Simulation summary

Crystal & Symmetry & Method & Remark & Volume [Å³ per atom] \\
\hline
Ca2Sr6NiPd & Amm2 & DFT (PBEsol) & - & 40.5 \\
monoclinic tantalum phosphide & P2$_{1}$/m, #11 & r2SCAN meta-GGA & doubtful: the differences between the cells may be largely numerical noise or rounding & 15.5 \\
orthorhombic CsRb$_{2}$MgBr$_{5}$ & Immm, #71 & HSE06 hybrid DFT & - & 38.0 \\
MnPtCu2 & I4/mmm & PET-OMat-S (machine-learned potential) & - & 13.4 \\
orthorhombic Ti$_{5}$VGa$_{6}$ & Immm, #71 & DFT (PBEsol) & - & 14.8 \\
orthorhombic Mg$_{4}$SnTe$_{5}$ & Imm2, #44 & HSE06 hybrid DFT & - & 35.8 \\
Sn5Si & Cmc21 & PET-OMat-S (machine-learned potential) & - & 36.7 \\
rhombohedral In$_{4}$GaTe$_{3}$Se$_{2}$ & R3m, #160 & PET-MAD-S 1.6 (machine-learned potential) & - & 27.4 \\
monoclinic CsTaAsPO$_{8}$ & Cm, #8 & DFT (PBEsol) & - & 17.3 \\
FeRh4Si2 & R-3m & PET-OMat-S (machine-learned potential) & - & 13.9 \\
hexagonal V$_{4}$ZnGeC$_{2}$ & P$\bar{6}$m2, #187 & PET-OMAD-S (machine-learned potential) & - & 11.5 \\
trigonal BiSF & P3m1, #156 & HSE06+D3 & doubtful: it relaxed to a cell whose proportions differ from the given one's by over 8% & 21.4 \\